* Ba3Hf2ZrO9 (space group P-3m1): HISS calculated VBM–CBM gap 5.82 eV
* orthorhombic AlGa2In3Sb6 (space group Pmm2, orthorhombic): B3PW91 calculated min. direct gap 0.902 eV
* Ti2TaGe (space group Fm-3m): LAK heat of formation -0.19 eV/atom
* Nb3Au (space group Pm-3n): WC heat of formation -0.13 eV/atom
* rhombohedral magnesium metastannate (space group R32, rhombohedral): r2SCAN density 5.640 g cm⁻³, mean nearest-neighbour (NN) spacing 2.041 angstrom, a-axis length 5.240 angstrom, unit cell dimension c 14.19 angstrom, Sn-site bond length averaged over the 6 nearest neighbours 2.086 angstrom
* tetragonal Au2YGe2 (space group I4/mmm, tetragonal): PBEsol average DOS within approximately ±0.2 eV of the Fermi level 0.255 states/eV per atom, isotropic shear modulus μ (Hill approximation) 27.62 GPa, aggregate Young's modulus Y (VRH) 76.41 GPa, elastic stiffness c11 136.2 GPa, elastic stiffness c12 81.51 GPa, elastic stiffness c13 98.94 GPa
* monoclinic SnY2S4 (space group C2/m, monoclinic): LDA calculated VBM–CBM gap 0.66 eV
* monoclinic WMo3O12 (space group Cm, monoclinic), under biaxial strain of +2.4% in the (001) plane: PBEsol volume 14.2 Å3/atom
* orthorhombic Al3InTi2 (space group Cmmm, orthorhombic): PBEsol volume 16.6 Å3/atom
* tetragonal CuMoBa2N (space group P4/mmm, tetragonal): HSEsol magnetic moment per atom 0.43 μB/atom
* monoclinic CaP2N4 (space group Cc, monoclinic): LDA (remark: doubtful: it includes the strain energy of another functional's geometry) heat of formation -1.11 eV/atom
* trigonal SnHfSe2Te2 (space group P-3m1, trigonal): r2SCAN+rVV10 average DOS within approximately ±0.2 eV of the Fermi level 0.138 states/eV per atom